Task: estimate the binary-encounter-Bethe (BEB) theory on G0W0 levels//ωB97X-D3(BJ) result for gaseous Ge(SH)3 (name: tris(sulfanyl)germanium) (remark: not checked against measurements).
Answer: 10 eV total electron ionisation (EI) cross-section 0.283 Å², 12 eV total electron ionisation (EI) cross-section 1.54 Å², 15 eV total electron ionisation (EI) cross-section 4.22 Å², 20 eV total electron ionisation (EI) cross-section 8.44 Å², 30 eV total electron ionisation (EI) cross-section 13.5 Å² and 50 eV total electron ionisation (EI) cross-section 16.6 Å²

Task: estimate the binary-encounter-Bethe (BEB) theory on G0W0 levels//ωB97X-D3(BJ) result for gaseous Si(SH)4 (name: tetrakis(sulfanyl)silane) (remark: not checked against measurements).
Answer: 10 eV total electron ionisation (EI) cross-section 0.0305 Å², 12 eV total electron ionisation (EI) cross-section 1.26 Å², 15 eV total electron ionisation (EI) cross-section 4.22 Å², 20 eV total electron ionisation (EI) cross-section 9.30 Å², 30 eV total electron ionisation (EI) cross-section 15.6 Å² and 50 eV total electron ionisation (EI) cross-section 19.7 Å²

Task: estimate the binary-encounter-Bethe (BEB) theory on G0W0 levels//ωB97X-D3(BJ) result for gaseous MeC≡CMe (name: 2-butyne) (remark: not checked against measurements).
Answer: 10 eV total electron ionisation (EI) cross-section 0.0431 Å², 12 eV total electron ionisation (EI) cross-section 0.605 Å², 15 eV total electron ionisation (EI) cross-section 1.41 Å², 20 eV total electron ionisation (EI) cross-section 3.77 Å², 30 eV total electron ionisation (EI) cross-section 7.14 Å² and 50 eV total electron ionisation (EI) cross-section 9.84 Å²

Task: estimate the binary-encounter-Bethe (BEB) theory on Hartree-Fock orbitals with an ωB97M-V threshold result for gaseous SbCl2(NiPr2) (name: dichloro(diisopropylamido)antimony) (remark: not checked against measurements).
Answer: 10 eV total electron ionisation (EI) cross-section 0.291 Å², 12 eV total electron ionisation (EI) cross-section 0.909 Å², 15 eV total electron ionisation (EI) cross-section 3.34 Å², 20 eV total electron ionisation (EI) cross-section 9.57 Å², 30 eV total electron ionisation (EI) cross-section 18.6 Å² and 50 eV total electron ionisation (EI) cross-section 26.1 Å²

Task: estimate the binary-encounter-Bethe (BEB) theory on G0W0 levels//ωB97X-D3(BJ) result for gaseous RhClBr2 (name: dibromochlororhodium) (remark: not checked against measurements; a ground state's spin is unsure).
Answer: 10 eV total electron ionisation (EI) cross-section 0.0342 Å², 12 eV total electron ionisation (EI) cross-section 0.985 Å², 15 eV total electron ionisation (EI) cross-section 3.66 Å², 20 eV total electron ionisation (EI) cross-section 7.96 Å², 30 eV total electron ionisation (EI) cross-section 13.2 Å² and 50 eV total electron ionisation (EI) cross-section 17.1 Å²

Q: What does binary-encounter-Bethe (BEB) theory on G0W0 levels//ωB97X-D3(BJ) give for gaseous Sn(allyl)Me3 (name: (allyl)trimethyltin) (remark: not checked against measurements)?
A: The 10 eV total electron ionisation (EI) cross-section is 0.257 Å², the 12 eV total electron ionisation (EI) cross-section is 1.30 Å², the 15 eV total electron ionisation (EI) cross-section is 3.71 Å², the 20 eV total electron ionisation (EI) cross-section is 9.11 Å², the 30 eV total electron ionisation (EI) cross-section is 16.4 Å² and the 50 eV total electron ionisation (EI) cross-section is 21.8 Å².

Q: What does binary-encounter-Bethe (BEB) theory on Hartree-Fock orbitals with an ωB97M-V threshold give for gaseous NbF4(NEtMe) (name: (ethylmethylamido)tetrafluoroniobium) (remark: not checked against measurements)?
A: The 10 eV total electron ionisation (EI) cross-section is 0.00561 Å², the 12 eV total electron ionisation (EI) cross-section is 0.226 Å², the 15 eV total electron ionisation (EI) cross-section is 0.629 Å², the 20 eV total electron ionisation (EI) cross-section is 2.79 Å², the 30 eV total electron ionisation (EI) cross-section is 7.95 Å² and the 50 eV total electron ionisation (EI) cross-section is 13.2 Å².

Task: estimate the binary-encounter-Bethe (BEB) theory on G0W0 levels//ωB97X-D3(BJ) result for gaseous SnH(NMe2) (name: (dimethylamido)hydridotin) (remark: not checked against measurements).
Answer: 10 eV total electron ionisation (EI) cross-section 0.659 Å², 12 eV total electron ionisation (EI) cross-section 1.66 Å², 15 eV total electron ionisation (EI) cross-section 3.34 Å², 20 eV total electron ionisation (EI) cross-section 6.52 Å², 30 eV total electron ionisation (EI) cross-section 10.6 Å² and 50 eV total electron ionisation (EI) cross-section 13.4 Å²

Task: estimate the binary-encounter-Bethe (BEB) theory on Hartree-Fock orbitals with an ωB97M-V threshold result for gaseous TiCl2(OH) (name: dichloro(hydroxo)titanium) (remark: not checked against measurements).
Answer: 10 eV total electron ionisation (EI) cross-section 0.0540 Å², 12 eV total electron ionisation (EI) cross-section 0.163 Å², 15 eV total electron ionisation (EI) cross-section 1.27 Å², 20 eV total electron ionisation (EI) cross-section 3.94 Å² and 30 eV total electron ionisation (EI) cross-section 7.44 Å²

Q: What does binary-encounter-Bethe (BEB) theory on G0W0 levels//ωB97X-D3(BJ) give for gaseous SiMe(OH) (name: hydroxo(methyl)silicon) (remark: not checked against measurements)?
A: The 10 eV total electron ionisation (EI) cross-section is 0.305 Å², the 12 eV total electron ionisation (EI) cross-section is 0.751 Å², the 15 eV total electron ionisation (EI) cross-section is 1.65 Å², the 20 eV total electron ionisation (EI) cross-section is 3.66 Å², the 30 eV total electron ionisation (EI) cross-section is 6.36 Å² and the 50 eV total electron ionisation (EI) cross-section is 8.41 Å².

Q: What does binary-encounter-Bethe (BEB) theory on G0W0 levels//ωB97X-D3(BJ) give for gaseous SnEt4 (name: tetraethyltin) (remark: not checked against measurements)?
A: The 10 eV total electron ionisation (EI) cross-section is 0.335 Å², the 12 eV total electron ionisation (EI) cross-section is 1.36 Å², the 15 eV total electron ionisation (EI) cross-section is 4.51 Å², the 20 eV total electron ionisation (EI) cross-section is 11.5 Å², the 30 eV total electron ionisation (EI) cross-section is 21.2 Å² and the 50 eV total electron ionisation (EI) cross-section is 28.3 Å².

Q: What does binary-encounter-Bethe (BEB) theory on G0W0 levels//ωB97X-D3(BJ) give for gaseous In(OAc) (name: (acetato)indium) (remark: not checked against measurements)?
A: The 10 eV total electron ionisation (EI) cross-section is 0.145 Å², the 12 eV total electron ionisation (EI) cross-section is 0.659 Å², the 15 eV total electron ionisation (EI) cross-section is 1.80 Å², the 20 eV total electron ionisation (EI) cross-section is 4.21 Å², the 30 eV total electron ionisation (EI) cross-section is 7.81 Å² and the 50 eV total electron ionisation (EI) cross-section is 11.3 Å².

Q: What does binary-encounter-Bethe (BEB) theory on G0W0 levels//ωB97X-D3(BJ) give for gaseous H2NO (name: aminoxyl radical) (remark: not checked against measurements)?
A: The 10 eV total electron ionisation (EI) cross-section is 0.0174 Å², the 12 eV total electron ionisation (EI) cross-section is 0.163 Å², the 15 eV total electron ionisation (EI) cross-section is 0.529 Å², the 20 eV total electron ionisation (EI) cross-section is 1.26 Å², the 30 eV total electron ionisation (EI) cross-section is 2.56 Å² and the 50 eV total electron ionisation (EI) cross-section is 3.86 Å².

Q: What does binary-encounter-Bethe (BEB) theory on G0W0 levels//ωB97X-D3(BJ) give for gaseous NI2 (name: nitrogen diiodide) (remark: not checked against measurements)?
A: The 10 eV total electron ionisation (EI) cross-section is 0.142 Å², the 12 eV total electron ionisation (EI) cross-section is 1.41 Å², the 15 eV total electron ionisation (EI) cross-section is 3.62 Å², the 20 eV total electron ionisation (EI) cross-section is 6.71 Å², the 30 eV total electron ionisation (EI) cross-section is 10.3 Å² and the 50 eV total electron ionisation (EI) cross-section is 12.5 Å².

Q: What does binary-encounter-Bethe (BEB) theory on G0W0 levels//ωB97X-D3(BJ) give for gaseous CHF2CHF (name: 1,2,2-trifluoroethyl radical) (remark: not checked against measurements)?
A: The 10 eV total electron ionisation (EI) cross-section is 0.000216 Å², the 12 eV total electron ionisation (EI) cross-section is 0.0940 Å², the 15 eV total electron ionisation (EI) cross-section is 0.289 Å², the 20 eV total electron ionisation (EI) cross-section is 1.21 Å², the 30 eV total electron ionisation (EI) cross-section is 3.53 Å² and the 50 eV total electron ionisation (EI) cross-section is 6.09 Å².

Q: What does binary-encounter-Bethe (BEB) theory on G0W0 levels//ωB97X-D3(BJ) give for gaseous LaCl2(NHMe) (name: dichloro(methylamido)lanthanum) (remark: not checked against measurements)?
A: The 10 eV total electron ionisation (EI) cross-section is 0.132 Å², the 12 eV total electron ionisation (EI) cross-section is 1.07 Å², the 15 eV total electron ionisation (EI) cross-section is 3.91 Å², the 20 eV total electron ionisation (EI) cross-section is 8.21 Å², the 30 eV total electron ionisation (EI) cross-section is 13.7 Å² and the 50 eV total electron ionisation (EI) cross-section is 18.0 Å².